Computed values

crystal, functional, remark, "site-exchange rate per path with a top-layer atom, 25 °C [s⁻¹]", "site-exchange rate per path with a top-layer atom, 100 °C [s⁻¹]", "site-exchange rate per path with a top-layer atom, 250 °C [s⁻¹]", "site-exchange rate per path with a top-layer atom, 400 °C [s⁻¹]"
a single Mo adatom on W(211), transition-state theory on r2SCAN+rVV10 with PBEsol's prefactor, "this method missed its lab check on barriers; the program warned about an electronic state; the slab's magnetism may be an artefact; the prefactor is assumed, and may be tenfold off", 1.3e-21, 6.6e-15, 2.9e-07, 0.0049
lone Cu adatom on Cu(100) capped with one pseudomorphic Zn monolayer, transition-state theory on r2SCAN+rVV10, "not checked against measurements; the added element's arrangement is assumed; the prefactor is assumed, and may be tenfold off", 2.1e+09, 9.1e+09, 5e+10, 1.3e+11
single Mo adatom on the Ta_0.75Zn_0.25 top layer of Ta(110), transition-state theory on RPBE with r2SCAN+rVV10's prefactor, "not checked against measurements; the added element's arrangement is assumed; the prefactor is assumed, and may be tenfold off", 0.051, 35, 61000, 3.8e+06
Ru monomer on Mo(100), transition-state theory on r2SCAN+rVV10 with PBEsol's prefactor, "this method missed its lab check on barriers; the slab's magnetism may be an artefact; the prefactor is assumed, and may be tenfold off", 5.6e-08, 0.00048, 14, 4300